DFT results

r2SCAN gives orthorhombic Ta$_6$NbMo$_5$ [Immm, #71] a DOS near E$_F$ (about ±0.4 eV) of 0.854 states/eV per atom, a Voigt–Reuss–Hill shear modulus of 55.42 GPa, an E$_{Hill}$ of 153.8 GPa, a Poisson's ratio (Voigt–Reuss–Hill average) of 0.388, a polycrystalline longitudinal sound velocity of 4.714 km/s and a polycrystalline shear wave velocity of 2.017 km/s. LAK predicts that VCuCd2 [P4/mmm] has a DOS near E$_F$ (about ±0.4 eV) of 0.460 states/eV per atom and a maximum spin magnetic moment on a single atom of 2.782 μB. WC gives orthorhombic MnFe$_3$Ni$_8$ [Fmmm, #69] a DOS near E$_F$ (about ±0.4 eV) of 0.960 states/eV per atom, a spin polarization near the Fermi level of -34.30 % and a maximum spin magnetic moment on a single atom of 2.913 μB. LDA predicts that trigonal Ge$_8$SiC$_7$ [P3m1, #156] (+1.6% biaxial strain in the (0001) plane) has a DOS near E$_F$ (about ±0.4 eV) of 0.239 states/eV per atom.